DFT results

| Compound | Space group | Theory | Compression modulus [GPa] | experiment |
|---|---|---|---|---|
| Rb4NiO4 | C2/m | PET-OMat-S (machine-learned potential) | 20 | - |
| CdN3 | P2_1/c | PET-OMat-S+D3(BJ) (machine-learned potential) | 42 | - |
| Fe4Ni | I4/m | SevenNet-l3i5 (machine-learned potential) | 111 | Fe0.8Ni0.2 (alloy, ε (hcp), P63/mmc): bulk modulus = 171.8 GPa (high-pressure phase, extrapolated to zero pressure, diamond-anvil XRD) |
| Ga3AlSbAs3 | P3m1 | GFN1-xTB (tight binding) | 58 | - |